## cubic CaF2 in #225, migration of the P interstitial, path: the lowest for long-range travel within one plane, charge -1
r²SCAN results
remark: a rival form or path lies close; not checked against measurements
energy barrier to migration with the cell volume changed hydrostatically by +1.5%: 0.209 eV
migration energy at -1% strain under uniaxial stress along [110], most favorable orientation: 0.155 eV

## Si, migration of the Sb_Si–V_Si pair, path: the lowest for long-range travel, charge +1
r²SCAN results
remark: a rival form or path lies close; a doubtful electronic state; it may have changed its form; this method missed its lab check
energy barrier to migration with the cell volume changed hydrostatically by +1.5%: 1.007 eV
migration energy at -1% strain under uniaxial stress along [110], most favorable orientation: 1.080 eV